DFT results

## a Si dangling bond (backed by two Ge and one O) near the interface of HfO2/SiO2 on Si0.75Ge0.25(001) strained to Si, 0.4 Å into the Si0.75Ge0.25 from interface 4, the lower (001) face of Si0.75Ge0.25 against SiO2, total charge 0, reaction: among the atoms of Si• + H2S, a step that breaks Hf-S and forms Si-S and Hf-H
r2SCAN + transition-state theory with a kT/h prefactor results
remark: one path at one site in one model; a more direct path may be much lower; not checked against measurements
lg(k_f/s⁻¹), ZPE-corrected, at 125 °C: 6.1
lg(k_f/s⁻¹), ZPE-corrected, at 400 °C: 9.1
log10 k_r (s⁻¹, ZPE-corrected, T = 125 °C): 10.0
log10 k_r (s⁻¹, ZPE-corrected, T = 400 °C): 11.4